DFT results

Task: estimate the ωB97X-D3(BJ) result for the gas-phase abstraction Sc(Me-amd)3 + H → Sc(CH3NC(CH3)NCH2)(Me-amd)2 + H2 (Me-amd: N,N'-dimethylacetamidinate).
Answer: Hirshfeld stockholder charge on the first product's scandium atom 0.52 e, second-product H–H separation for the newly formed bond 0.76 angstrom and Mayer bond order (MBO) of the H–H bond formed in the second product 1.00